RPBE predicts that TmNi₄Au (1 1 1) (space group F4̄3m, #216) has a RPBE molecular adsorption energy of CO of -1.82 eV.
RPBE predicts that the (100) surface of LuNi4Sn (space group F-43m) has a RPBE molecular adsorption energy of CO of -1.56 eV.